HfZrO4 (HZO) in No. 7, Va_{O}-Va_{O} complex, on the O site with 2 Hf + 1 Zr neighbours at a mean 2.11 Å and the O site with 2 Hf + 2 Zr neighbours at a mean 2.19 Å, net spin 1 μB at charge -1 and 0 μB at charge -2, in a metastable form at charge -1 by DD-r2SCAN (remark: one charge is never the lowest (negative U); the host also self-traps holes; such values missed their lab check) -> vertical luminescence energy for valence-band hole capture, initial defect charge -2 4.56 eV, vertical hole photoionization energy of the defect in charge state -1 6.07 eV
O vacancy near the interface of Al-doped HfO2/SiO2 on Si(001), 0.8 Å into the amorphous SiO2 from interface 2, the first interface of SiO2 with HfO2, total charge +1, reaction: among the atoms of Si-H-Si, a step that breaks Si-H, O-Si and Hf-O and forms Si-Si, O-Hf, O-Hf, O-H, O-Hf and O-Al by r2SCAN (remark: one path at one site in one model; a more direct path may be much lower; the products have a lower arrangement; the start differs between HSE06 and r2SCAN; only H's modes are counted; not checked against measurements) -> ZPE correction to the forward barrier (H) -0.072 eV, zero-point energy correction to the forward activation energy, with deuterium -0.051 eV, ΔZPE of the reverse barrier with hydrogen -0.147 eV, ΔZPE of the reverse barrier with deuterium -0.104 eV, ΔZPE of reaction for H 0.075 eV, ΔZPE of reaction for D 0.053 eV
alpha-quartz silicon dioxide, Hf_{Si}-H_{i} complex, in its lowest form at each charge by r2SCAN (remark: not checked against measurements) -> lowest principal elastic dipole moment at charge +1 and E_F = E_v (positive sign: defect expands the lattice) -1.4 eV, elastic dipole tensor, middle principal component, q = +1, E_F at VBM, positive if the defect expands the lattice 5.0 eV, largest principal value of the elastic dipole tensor in charge state +1 with the Fermi level at the VBM (positive for lattice expansion) 9.0 eV
cubic yttria in No. 206, Sb_{Y}, in its lowest form at each charge by HSE06 (remark: not checked against measurements) -> defect relaxation volume in charge state -2 at E_F = E_VBM 14.6 Å3, relaxation volume in charge state -2 with the Fermi level at the conduction band minimum 5.3 Å3, lowest (most negative or least positive) strain derivative of the formation energy among defect orientations, (001) biaxial tension, charge state -2, Fermi level at the valence band maximum -155 meV/%, (dE_f/dε_∥)_max over orientations, (001) biaxial strain, tension positive, q = -2, E_F = E_VBM -121 meV/%, strain sensitivity of the defect formation energy under [110] uniaxial tensile stress, signed minimum over orientations (q = -2, Fermi level at VBM) -71 meV/%, max. dE_f/dε over orientations (uniaxial stress ∥ [110], tensile ε > 0, q = -2, E_F = E_VBM) -26 meV/%
AuAl2 (purple gold) in No. 225, Re_{Au} by r2SCAN (remark: not checked against measurements) -> solution energy of Re relative to bulk Re and bulk Au 2.17 eV
amorphous InGaZnO_x (In/Ga/Zn molar ratio 2/3/1), O atom (bonded to 1 In and 2 Ga; 3.34 Å from the defect) at interstitial H (charge -1; as a hydroxyl; nearest metals In at 2.3 Å, Ga at 2.5 Å, Ga at 2.6 Å, Ga at 2.7 Å and Zn at 3.0 Å) by r2SCAN (remark: such values missed their lab check; a learned potential made the glass; metals trap two of the electrons, and in HSE06 such forms are almost never as stable as charge +1; includes a lasting rearrangement of the glass) -> C_Q(¹⁷O) 4.89 MHz, η_Q 0.54
the reaction Mo(C6H6)2* → Mo(C6H6)* + C6H6* on Mo(110) precovered with 11.4 O per nm², 1.75 nm² cell by r2SCAN+rVV10//rev-vdW-DF2 (remark: the same calculation in rev-vdW-DF2 missed its lab check on clean surfaces' barriers; the layer has a lower arrangement that the search missed; the path may rise further; only an estimate, as no saddle converged) -> E_TS relative to the gas-phase reactant -1.47 eV
rhombohedral LaAlO3 in R-3c, Zn on Al's site, in its lowest form at each charge by HSE06 (remark: rough, as the host's stress is far from linear; the supercell may bias an open shell's anisotropy; not checked against measurements) -> ε(0/-1) − E_VBM at ΔV/V = +1.5% (hydrostatic) 0.449 eV, Fermi level above E_V at which the stable charge state changes between 0 and -1, with +2% biaxial strain in the (001) plane 0.438 eV, Fermi level above E_V at which the stable charge state changes between 0 and -1, for the lowest-energy defect orientation at -1% strain under uniaxial stress along [100] 0.381 eV, Fermi level above E_V at which the stable charge state changes between 0 and -1, for the lowest-energy defect orientation at +1% strain under uniaxial stress along [100] 0.418 eV